DFT results

amorphous In-Ga-Zn oxide (In:Ga:Zn = 1:3:2), O atom (of those within 4 Å) whose 1s level changes most at an O vacancy (charge +2) by r2SCAN ΔSCF (remark: not checked against measurements; a learned potential made the glass; some sites include a lasting rearrangement of the glass) → scatter (1σ) of the core-level O 1s binding-energy shift (over 33 sites) 0.43 eV
amorphous indium-zinc oxide (1:5 In:Zn), O atom (of those within 4 Å) whose 1s level changes most at an O vacancy holding one H (charge +1) by r2SCAN ΔSCF (remark: not checked against measurements; a learned potential made the glass; some sites include a lasting rearrangement of the glass) → scatter (1σ) of the core-level O 1s binding-energy shift (over 19 sites) 0.37 eV
amorphous indium-gallium oxide (1:2 In:Ga), hydroxyl's O at an O vacancy holding two H (charge +2) by LAK ΔSCF on r2SCAN geometries (remark: a learned potential made the glass; some sites aren't minima in HSE06; some sites include a lasting rearrangement of the glass) → scatter (1σ) of the core-level O 1s binding-energy shift (over 8 sites) 0.42 eV
amorphous mixed oxide of indium, gallium and zinc in the atomic proportions 2:3:1, O atom (of those within 4 Å) whose 1s level changes most at an O vacancy holding one H (charge +1) by HSE06 ΔSCF on r2SCAN geometries (remark: not checked against measurements; a learned potential made the glass; some sites include a lasting rearrangement of the glass) → scatter (1σ) of the core-level O 1s binding-energy shift (over 24 sites) 0.37 eV
amorphous indium-gallium oxide (1:1 In:Ga), O atom (of those within 4 Å) whose 1s level changes most at an O vacancy (charge +2) by HSE06 ΔSCF on r2SCAN geometries (remark: not checked against measurements; a learned potential made the glass; some sites aren't minima in HSE06; some sites include a lasting rearrangement of the glass) → scatter (1σ) of the core-level O 1s binding-energy shift (over 38 sites) 0.51 eV
amorphous mixed oxide of indium, gallium and zinc in the atomic proportions 2:1:3, hydroxyl's O at interstitial H (charge +1) by r2SCAN ΔSCF (remark: a learned potential made the glass; some sites include a lasting rearrangement of the glass) → scatter (1σ) of the core-level O 1s binding-energy shift (over 29 sites) 0.38 eV
amorphous In-Zn oxide (In:Zn = 1:1), hydroxyl's O at an O vacancy holding two H (charge +2) by LAK ΔSCF on r2SCAN geometries (remark: a learned potential made the glass; some sites aren't minima in HSE06; some sites include a lasting rearrangement of the glass) → scatter (1σ) of the core-level O 1s binding-energy shift (over 7 sites) 0.20 eV
amorphous In-Ga-Zn oxide (In:Ga:Zn = 1:1:4), O atom (of those within 4 Å) whose 1s level changes most at an O vacancy holding one H (charge +1) by r2SCAN ΔSCF (remark: not checked against measurements; a learned potential made the glass; some sites include a lasting rearrangement of the glass) → scatter (1σ) of the core-level O 1s binding-energy shift (over 18 sites) 0.42 eV
amorphous In-Ga-Zn oxide (In:Ga:Zn = 2:1:1), O atom (of those within 4 Å) whose 1s level changes most at interstitial H (charge -1) by HSE06 ΔSCF on r2SCAN geometries (remark: not checked against measurements; a learned potential made the glass; some sites aren't minima in HSE06; some sites include a lasting rearrangement of the glass; most sites probably have a lower form) → scatter (1σ) of the core-level O 1s binding-energy shift (over 32 sites) 0.40 eV
In2O3 with an amorphous structure, O atom (of those within 4 Å) whose 1s level changes most at interstitial H (charge -1) by HSE06 ΔSCF on r2SCAN geometries (remark: not checked against measurements; a learned potential made the glass; some sites aren't minima in HSE06; some sites include a lasting rearrangement of the glass; most sites probably have a lower form) → scatter (1σ) of the core-level O 1s binding-energy shift (over 28 sites) 0.30 eV
amorphous gallium-zinc oxide (5:1 Ga:Zn), O atom (of those within 4 Å) whose 1s level changes most at an O vacancy holding one H (charge -1; with two electrons trapped on metals) by LAK ΔSCF on r2SCAN geometries (remark: not checked against measurements; a learned potential made the glass; some sites include a lasting rearrangement of the glass) → scatter (1σ) of the core-level O 1s binding-energy shift (over 27 sites) 0.48 eV